First-principles data

* CoCuGeSi (Pm), under uniaxial strain of -0.8% in the [010] direction: MACE-MPA-0 (machine-learned potential) energy difference ΔE with respect to the unstrained lattice 0.119 meV per atom, stress along the uniaxial loading direction (positive for tension) -0.350 GPa
* Hf3Zr3N4O6 (Cm), applied [001]–[100] shear of +0.75%: PBEsol energy difference ΔE with respect to the unstrained lattice 0.211 meV per atom, σ_shear 0.640 GPa
* rock-salt CsBr, (001) in-plane biaxial strain of -1.5%: MACE-MPA-0 (machine-learned potential) energy difference ΔE with respect to the unstrained lattice 1.870 meV per atom, avg. in-plane stress (+ = tension) -0.429 GPa
* Sn5SSe4 (R-3m), (0001) in-plane biaxial strain of +1%, no out-of-plane cell relaxation: PBEsol energy difference ΔE with respect to the unstrained lattice 1.916 meV per atom, avg. in-plane stress (+ = tension) 1.214 GPa
* Ti2MoCN2 (P-3m1), under uniaxial strain of +0.8% in the [1-100] direction: MACE-MPA-0 (machine-learned potential) energy difference ΔE with respect to the unstrained lattice -0.355 meV per atom, stress along the uniaxial loading direction (positive for tension) 0.935 GPa
* potassium iron telluride (KFeTe2) (C2/c), (010) in-plane biaxial strain of +3%, no out-of-plane cell relaxation: HSE06 (remark: doubtful: it includes the strain energy of another functional's geometry) energy difference ΔE with respect to the unstrained lattice -7.602 meV per atom
* anatase (TiO2), (110) in-plane biaxial strain of -1%: PET-OMat-S (machine-learned potential) energy difference ΔE with respect to the unstrained lattice 1.528 meV per atom, avg. in-plane stress (+ = tension) -2.096 GPa
* GaAlO3 (Cm), +3% biaxial strain in the (100) plane: PET-OMat-S (machine-learned potential) energy difference ΔE with respect to the unstrained lattice 14.09 meV per atom, avg. in-plane stress (+ = tension) 7.008 GPa
* Ga (Cmce), +1% biaxial strain in the (100) plane: PBEsol (remark: doubtful: the k-mesh, or the interpolation on it, may be too coarse) energy difference ΔE with respect to the unstrained lattice 0.833 meV per atom, avg. in-plane stress (+ = tension) 0.648 GPa
* Pb8Cd2S5Te5 (Cm), under uniaxial strain of -2% in the [100] direction: PBE energy difference ΔE with respect to the unstrained lattice 2.233 meV per atom, stress along the uniaxial loading direction (positive for tension) -1.126 GPa
* Rb2Zn3GeAs4 (C222), (001) in-plane biaxial strain of +1%: PBEsol energy difference ΔE with respect to the unstrained lattice 0.503 meV per atom, avg. in-plane stress (+ = tension) 0.421 GPa
* AgO4I (I-42m), (001) in-plane biaxial strain of -1%: vdW-DF-C09 energy difference ΔE with respect to the unstrained lattice 0.882 meV per atom, avg. in-plane stress (+ = tension) -0.947 GPa
* tantalum oxide (Ta2O5) (Pmmn), (001) in-plane biaxial strain of +0.5%: PET-OMAD-S (machine-learned potential) (remark: doubtful) energy difference ΔE with respect to the unstrained lattice 1.203 meV per atom, avg. in-plane stress (+ = tension) 2.761 GPa
* MgZnO2 (P3m1), +1.6% biaxial strain in the (0001) plane, other dimensions held: rigid-ion Morse (force field) energy difference ΔE with respect to the unstrained lattice 5.751 meV per atom, avg. in-plane stress (+ = tension) 4.674 GPa
* ScGaN2 (P4/mmm), -0.5% biaxial strain in the (100) plane: PBEsol energy difference ΔE with respect to the unstrained lattice 0.870 meV per atom, avg. in-plane stress (+ = tension) -2.365 GPa
* lanthanum scandium aluminum oxide (La2ScAlO6) (R-3), (0001) in-plane biaxial strain of -0.8%: SCAN energy difference ΔE with respect to the unstrained lattice 2.104 meV per atom, avg. in-plane stress (+ = tension) -3.256 GPa
* indium oxide (In2O3) (C2/m), (100) in-plane biaxial strain of -1%: r²SCAN energy difference ΔE with respect to the unstrained lattice 2.425 meV per atom, avg. in-plane stress (+ = tension) -2.707 GPa
* La2YAl3O9 (P-3m1), +0.8% uniaxial strain along [11-20]: SevenNet-l3i5 (machine-learned potential) energy difference ΔE with respect to the unstrained lattice 0.652 meV per atom, stress along the uniaxial loading direction (positive for tension) 2.403 GPa
* rock-salt LiCl (Fm-3m), +1.6% biaxial strain in the (110) plane: PBEsol energy difference ΔE with respect to the unstrained lattice 1.650 meV per atom, avg. in-plane stress (+ = tension) 1.155 GPa
* Si2SnGe (P31m), -1% biaxial strain in the (0001) plane: r²SCAN energy difference ΔE with respect to the unstrained lattice 2.775 meV per atom, avg. in-plane stress (+ = tension) -1.885 GPa
* SnSSe (P2/m), under uniaxial strain of +2% in the [001] direction: PBE+D3(BJ) energy difference ΔE with respect to the unstrained lattice 2.850 meV per atom, stress along the uniaxial loading direction (positive for tension) 1.903 GPa
* GeSi5 (C2/m), under uniaxial strain of -1% in the [010] direction: GFN1-xTB (tight binding) energy difference ΔE with respect to the unstrained lattice 0.821 meV per atom, stress along the uniaxial loading direction (positive for tension) -1.200 GPa
* strontium gold manganese arsenide (SrAuMnAs2) (I-4m2), applied [001]–[100] shear of +1.8%: MACE-MPA-0 (machine-learned potential) energy difference ΔE with respect to the unstrained lattice 0.250 meV per atom, σ_shear 0.199 GPa
* Fe3Co5 intermetallic (Pmm2), under uniaxial strain of +1.5% in the [001] direction: EAM (force field) energy difference ΔE with respect to the unstrained lattice 1.203 meV per atom, stress along the uniaxial loading direction (positive for tension) 2.424 GPa
* Sr2AgO4 (I4/mmm), +1.5% uniaxial strain along [100]: PBE energy difference ΔE with respect to the unstrained lattice 1.681 meV per atom, stress along the uniaxial loading direction (positive for tension) 2.532 GPa
* WMoS2Te2 (P3m1), -3% biaxial strain in the (0001) plane, other dimensions held: PBE+D3(BJ) energy difference ΔE with respect to the unstrained lattice 28.73 meV per atom, avg. in-plane stress (+ = tension) -7.689 GPa
* GaAlAsSb (R3m), (0001) in-plane biaxial strain of +2.4%, no out-of-plane cell relaxation: LDA energy difference ΔE with respect to the unstrained lattice 12.59 meV per atom, avg. in-plane stress (+ = tension) 3.246 GPa
* h-BN (P63/mmc), +1.6% uniaxial strain along [11-20], other dimensions held: GFN1-xTB (tight binding) energy difference ΔE with respect to the unstrained lattice 5.994 meV per atom, stress along the uniaxial loading direction (positive for tension) 12.87 GPa
* Ca2H3PO6 (P-62m), under uniaxial strain of +2.4% in the [0001] direction: PBEsol energy difference ΔE with respect to the unstrained lattice 1.557 meV per atom, stress along the uniaxial loading direction (positive for tension) 2.359 GPa
* GeSb2Se2Te2, two-dimensional crystal, uniaxial strain εxx = +1.5%, x ∥ shortest lattice vector: PET-MAD-S 1.6 (machine-learned potential) energy difference ΔE with respect to the unstrained lattice 0.979 meV per atom, 2D uniaxial stress σ (positive in tension) 0.975 N/m
* Sb4S3Te3 (C2/m), (001) in-plane biaxial strain of +2%, no out-of-plane cell relaxation: r2SCAN+D3(BJ) energy difference ΔE with respect to the unstrained lattice 4.917 meV per atom, avg. in-plane stress (+ = tension) 1.270 GPa
* Al3NPSb (P3m1), -1.5% uniaxial strain along [11-20]: MACE-MPA-0 (machine-learned potential) energy difference ΔE with respect to the unstrained lattice 0.695 meV per atom, stress along the uniaxial loading direction (positive for tension) -0.773 GPa